* Lu(OH)Cl2 (P21/m): r2SCAN meta-GGA clamped-ion dielectric permittivity ε(∞) 3.26
* PtLuSi2 (Immm): r2SCAN meta-GGA net spin moment 0.00 μ_B/atom
* Hg3Xe (P6_3/mmc): HSE06+D3 computed smallest direct band-gap energy E_g,dir 1.70 eV, ρ_calc 7.77 g/cm^3, energy relative to competing phases 238 meV atom⁻¹
* Pt4CaAs2 (P4_2/mnm): r2SCAN meta-GGA ρ_calc 13.16 g/cm^3, cohesive energy (E_coh) 4.97 eV atom⁻¹, density of states at the Fermi level 0.38 per eV per atom